Computed values

| Crystal | Space group | Functional | Hole mass (harmonic mean over directions) [m_e] |
|---|---|---|---|
| Hf2ZrSn2Se10 | P-3m1, no. 164 | vdW-DF-cx | 0.263 |